According to PET-OMat-S+D3(BJ) (machine-learned potential), C3H3BrN2S3 [P21/m] has a V/N of 16.1 Å3/atom. At the MS0 level, TiRuRhAl [F-43m] (under biaxial strain of +2.4% in the (110) plane) shows a V/N of 14.2 Å3/atom. At the MACE-MPA-0 (machine-learned potential) level, Mg3WPd12 [P4/mmm] (at 12 gigapascals) shows a V/N of 14.5 Å3/atom. According to PBEsol, CaPtPdGe2 [I-4m2] has a V/N of 18.5 Å3/atom. At the PBEsol level, Au4AgPd [C2/m] shows a V/N of 16.5 Å3/atom. According to PET-MAD-S 1.6 (machine-learned potential), TiNbV2N4 [P4/mmm] (-2% biaxial strain in the (110) plane) has a V/N of 9.2 Å3/atom. According to PBEsol, Cu6SnMoS8 [F-43m] (at 2 gigapascals) has a V/N of 18.7 Å3/atom. According to GFN1-xTB (tight binding), ordered In0.4Ga0.6P [Cm] (under uniaxial strain of -1.2% in the [010] direction) has a V/N of 23.5 Å3/atom.